Compound & Space group & System & Method & Remark & e²Qq/h for ¹⁰¹Ru [MHz] \\
\hline
rutile GeO2 & P42/mnm & Ru on Ge's site, charge +1, spin 3/2, about D2h symmetry, nucleus: Ru with 6 O at 1.91 to 1.94 Å, part of the defect and with the most spin & PBEsol on HSE06 geometries & not checked against measurements; not a gapped ground state in this method & 44.6 \\